Simulation summary

1. orthorhombic Al7 As6 Ga1 Sb2 (Pmm2): HSE06 volume 24.4 Å³ per atom
2. monoclinic Co1 Rh3 Ru4 (P2/m): PBEsol volume 13.0 Å³ per atom